Calculated properties

amorphous InGaZnO4 of low density (5.24 g/cm³), O atom (bonded to 2 In and 2 Zn; 3.92 Å from the defect) at interstitial H (charge +1; as a hydroxyl; nearest metals In at 2.4 Å, In at 2.6 Å, Ga at 2.9 Å, Ga at 3.0 Å and Zn at 3.2 Å) by r2SCAN (remark: such values missed their lab check; a learned potential made the glass) => C_Q(¹⁷O) 1.58 MHz, quadrupole asymmetry parameter η 0.58